{"formula": "α-quartz SiO2", "sg": "P3221", "case": "F_O-P_Si complex, charge -1, spin 1/2, about C1 symmetry, nucleus: F with 1 Si at 1.69 Å, part of the defect, 2.64 Å from the atom with the most spin", "xc": "HSE06", "remark": "this charge is never the stable one; in a test radical the isotropic part was over 25% off the all-electron value", "Fermi contact hyperfine constant for ¹⁹F [MHz]": 151, "anisotropic hf coupling A_aniso of ¹⁹F (A∥ = A_iso + 2A_aniso) [MHz]": 65.8}